First-principles data

According to r²SCAN, VRu3 intermetallic in Pmm2, No. 25 has a permittivity at 633 nm (ε1) of -0.80 and a permittivity at 633 nm (ε2) of 48.

According to r²SCAN, Ba2Pt4Zn3Ga intermetallic in P-4m2, No. 115 has a permittivity at 633 nm (ε1) of -8.9 and a permittivity at 633 nm (ε2) of 16.

At the r²SCAN level, NiIrGe2 in Pmc21 shows a permittivity at 633 nm (ε1) of 4.9 and a permittivity at 633 nm (ε2) of 22.

According to r²SCAN, Ga8Al in P-1 has a permittivity at 633 nm (ε1) of -42 and a permittivity at 633 nm (ε2) of 34.